Calculated properties

- gas-phase ion-pair formation e⁻ + Ta(NtBu)H2 → TaH2⁻ + NtBu⁺ (rearranged) + e⁻: CCSD(T)//ωB97X-D3(BJ) (remark: not checked against measurements; a ground state's spin is unsure) thermochemical threshold E_th(0 K) 11.69 eV
- the gas-phase dissociative ionization e⁻ + SiF3O → SiF3⁺ + O + 2 e⁻: r2SCAN-D4//ωB97X-D3(BJ) (remark: not checked against measurements) thermochemical threshold E_th(0 K) 14.18 eV
- gas-phase dissociative electron attachment e⁻ + ZnCl(OPh) → Zn(OPh)⁻ + Cl: ωB97M-V//ωB97X-D3(BJ) (remark: not checked against measurements) thermochemical threshold E_th(0 K) 2.17 eV
- gas-phase dissociative electron attachment e⁻ + PhNO2 → Ph⁻ + NO2, parent molecule: nitrobenzene: r2SCAN-D4//ωB97X-D3(BJ) (remark: not checked against measurements) thermochemical threshold E_th(0 K) 2.00 eV
- the gas-phase dissociative ionization e⁻ + PH2Et → PH2 + C2H5⁺ + 2 e⁻: PBE0-D3(BJ)//ωB97X-D3(BJ) (remark: not checked against measurements) thermochemical threshold E_th(0 K) 11.01 eV
- dissociative electron ionisation of an isolated PtOF molecule giving neutral PtF, O⁺ and 2 outgoing electrons: B2GP-PLYP-D3(BJ)//ωB97X-D3(BJ) (remark: not checked against measurements; a ground state's spin is unsure) thermochemical threshold E_th(0 K) 17.98 eV
- gas-phase ion-pair formation e⁻ + HNEtMe → CH2NHMe⁺ + CH3⁻ + e⁻, parent molecule: ethylmethylamine: PBE0-D3(BJ)//ωB97X-D3(BJ) (remark: not checked against measurements) thermochemical threshold E_th(0 K) 9.35 eV
- reaction AlH3(g) + e⁻ → AlH2⁺(g) + H⁻(g) + e⁻: PBE0-D3(BJ)//ωB97X-D3(BJ) (remark: not checked against measurements) thermochemical threshold E_th(0 K) 10.01 eV